r2SCAN+rVV10 run on TiN(111) capped by 1 ML O in the next-layer N positions, with one in three O bearing H, reaction C5H13O2Si* + H2 → C5H14O2Si + H* at a full inhibitor layer of trimethoxy(propyl)silane (bound by Si(nPr)(OMe)3 + H* → SiC5H13O2* + CH4O; 1.8 per nm²), supercell area of 1.62 nm² (remark: this method missed its lab check on layers' densities and losses; a lower path may exist) finished: activation barrier from the adsorbed state = 2.92 eV, apparent barrier (transition state vs. separated reactants) = 2.80 eV